{"compound": "luzonite-type Ga3AlAs4", "system": "substitutional Si on the As site (Si(As)), alloy with an ordered atomic arrangement", "method": "DD-RSH-CAM", "r_min(Si–Ga), charge state q = 0 [Å]": 2.39, "Δr(Si) from the lattice site, q = 0 [Å]": 0.06}